DFT results

Q: What does r²SCAN give for CaNb4Pd2 (I4/mmm, #139)?
A: The density is 8.01 g/cc, the energy relative to competing phases is 49 meV atom⁻¹, the cohesive energy is 5.41 eV atom⁻¹ and the density of states at the Fermi level is 0.85 per eV per atom.